crystal, symmetry, case, theory, formation energy [eV/atom]
Co6Zn2CdSi3, Cmmm, -, HSE06, -0.04
monoclinic Co4 Ge1 Si3, Cm, -, r²SCAN, -0.29
Hf3AlP, Cmcm, -, PBEsol, -0.66
Mo2Se3Te, P2/m, "sheet, 1 layer", r2SCAN+D3(BJ), -0.54